The (11-20) surface of hexagonal LiO (P63/mmc) (7.9 Å film) was studied in HSE06@PBE, where its electron affinity equals 1.90 eV.
ordered KCl₀.₆Br₀.₄ (C2/m) was studied in DFT (PBE), where its calculated band gap equals 4.57 eV.